Task: estimate the r²SCAN+rVV10 shifted to the HSE06 gap result for Fr2LiAs (Cmcm).
Answer: refractive index at long wavelengths 2.63, electronic permittivity 6.90, refractive index at 589 nm 3.48, birefringence at long wavelengths 0.031, birefringence at 589 nm 0.330 and onset of direct absorption at 1 per μm 1.37 eV

Task: estimate the r²SCAN+rVV10 shifted to the HSE06 gap result for AuAsF7 (P21/c, No. 14).
Answer: refractive index at long wavelengths 1.64, electronic permittivity 2.69, refractive index at 589 nm 1.75, birefringence at long wavelengths 0.368, birefringence at 589 nm 0.607 and onset of direct absorption at 1 per μm 2.88 eV

Task: estimate the r²SCAN+rVV10 shifted to the HSE06 gap result for Pu2H2IBr3 (P3m1, No. 156).
Answer: refractive index at long wavelengths 2.07, electronic permittivity 4.27, refractive index at 589 nm 2.13, birefringence at long wavelengths 0.094, birefringence at 589 nm 0.139 and Abbe number 19

Task: estimate the r²SCAN shifted to the HSE06 gap result for HfH2Se (R3m).
Answer: refractive index at long wavelengths 3.59, electronic permittivity 12.9, refractive index at 589 nm 3.19, birefringence at long wavelengths 0.573, birefringence at 589 nm 0.553 and onset of direct absorption at 1 per μm 1.32 eV